Computed values

According to r²SCAN+rVV10, C10H18CuN2O8 (P21/c) has a mean atoms-in-molecules (AIM) basin volume for N of 11.5 Å^3, a mean atoms-in-molecules (AIM) basin volume for H of 5.3 Å^3, a mean atoms-in-molecules (AIM) basin volume for Cu of 9.5 Å^3, a mean atoms-in-molecules (AIM) basin volume for C of 8.2 Å^3 and a mean atoms-in-molecules (AIM) basin volume for O of 15.9 Å^3. At the r2SCAN level, α-BaCu<sub>4</sub>S<sub>3</sub> shows a mean atoms-in-molecules (AIM) basin volume for Ba of 25.4 Å^3, a mean atoms-in-molecules (AIM) basin volume for Cu of 13.0 Å^3 and a mean atoms-in-molecules (AIM) basin volume for S of 22.9 Å^3. At the r2SCAN level, Ba<sub>2</sub>RhZrO<sub>6</sub> (Fm-3m) shows a mean atoms-in-molecules (AIM) basin volume for Ba of 21.3 Å^3, a mean atoms-in-molecules (AIM) basin volume for Rh of 10.7 Å^3, a mean atoms-in-molecules (AIM) basin volume for Zr of 9.8 Å^3 and a mean atoms-in-molecules (AIM) basin volume for O of 12.3 Å^3. According to r2SCAN, Ti<sub>3</sub>PdZn<sub>4</sub> (P4/mmm) has a mean atoms-in-molecules (AIM) basin volume for Ti of 12.1 Å^3, a mean atoms-in-molecules (AIM) basin volume for Pd of 17.4 Å^3 and a mean atoms-in-molecules (AIM) basin volume for Zn of 16.6 Å^3. At the r²SCAN+U level, Li<sub>8</sub>Fe<sub>4</sub>O<sub>11</sub> (P1) shows a mean atoms-in-molecules (AIM) basin volume for Li of 3.0 Å^3, a mean atoms-in-molecules (AIM) basin volume for Fe of 8.1 Å^3 and a mean atoms-in-molecules (AIM) basin volume for O of 14.1 Å^3. At the r2SCAN level, BiAm<sub>3</sub>Sn<sub>4</sub>O<sub>14</sub> (R-3m) shows a mean atoms-in-molecules (AIM) basin volume for Bi of 17.3 Å^3, a mean atoms-in-molecules (AIM) basin volume for Am of 17.5 Å^3, a mean atoms-in-molecules (AIM) basin volume for Sn of 10.1 Å^3 and a mean atoms-in-molecules (AIM) basin volume for O of 13.3 Å^3. According to r²SCAN+rVV10, La<sub>8</sub>As<sub>4</sub>Se<sub>3</sub> (C2/m) has a mean atoms-in-molecules (AIM) basin volume for La of 26.3 Å^3, a mean atoms-in-molecules (AIM) basin volume for As of 35.2 Å^3 and a mean atoms-in-molecules (AIM) basin volume for Se of 33.5 Å^3. At the r²SCAN+rVV10 level, Cs3AcO3 (Imma) shows a mean atoms-in-molecules (AIM) basin volume for Cs of 36.3 Å^3, a mean atoms-in-molecules (AIM) basin volume for Ac of 25.6 Å^3 and a mean atoms-in-molecules (AIM) basin volume for O of 18.3 Å^3. At the r²SCAN+U+rVV10 level, KFe<sub>2</sub>Br<sub>8</sub> (C2/m) shows a mean atoms-in-molecules (AIM) basin volume for K of 22.4 Å^3, a mean atoms-in-molecules (AIM) basin volume for Fe of 12.3 Å^3 and a mean atoms-in-molecules (AIM) basin volume for Br of 40.9 Å^3. According to r²SCAN+rVV10, K3Pb2US6 (C2/m) has a mean atoms-in-molecules (AIM) basin volume for K of 21.2 Å^3, a mean atoms-in-molecules (AIM) basin volume for Pb of 25.0 Å^3, a mean atoms-in-molecules (AIM) basin volume for U of 18.7 Å^3 and a mean atoms-in-molecules (AIM) basin volume for S of 32.5 Å^3. At the r2SCAN level, Ta<sub>3</sub>Fe<sub>2</sub> (P4/mmm) shows a mean atoms-in-molecules (AIM) basin volume for Ta of 15.8 Å^3 and a mean atoms-in-molecules (AIM) basin volume for Fe of 14.2 Å^3. At the r²SCAN+rVV10 level, CrSn<sub>4</sub>Se<sub>8</sub> (R-3m) shows a mean atoms-in-molecules (AIM) basin volume for Cr of 11.3 Å^3, a mean atoms-in-molecules (AIM) basin volume for Sn of 18.4 Å^3 and a mean atoms-in-molecules (AIM) basin volume for Se of 30.2 Å^3.